Computed values

hybrid DFT (HSE06) run on LaHfTaO6 (#33) finished: theoretical bandgap energy = 5.76 eV
G0W0 with spin-orbit coupling run on Ca2TiGeO6 (#14) finished: theoretical bandgap energy = 5.35 eV